Simulation summary

r2SCAN+D3(BJ)-ATM run on potassium dichloroiodate (KICl₂) (space group R-3m), Te_I defect, 1 in 7 finished: substitutional energy = 1.24 eV
r²SCAN run on Bi2Sb4Te9 (space group P3m1), neutral Te vacancy (site 3 of 9), 45-atom cell, from the pure elements (remark: doubtful: it includes the strain energy of another functional's geometry) finished: formation energy E_f = 1.57 eV